First-principles data

Calculations on cyclo[C(CCH)CHCH(O)CHCH]* + O* → cyclo[C(CC)CHCH(O)CHCH]* + OH* on Ru(10-11) with optB88-vdW//rev-vdW-DF2 (remark: the same calculation in rev-vdW-DF2 missed its lab check) yield a barrier height from the separately adsorbed reactants of 1.70 eV.

Calculations on the surface reaction CH<sub>3</sub>NCH(ads) + O(ads) → CH<sub>3</sub>NC(ads) + OH(ads) on Mo(321) with r²SCAN+rVV10//rev-vdW-DF2 (remark: the same calculation in rev-vdW-DF2 missed its lab check) yield a barrier height from the separately adsorbed reactants of 1.49 eV.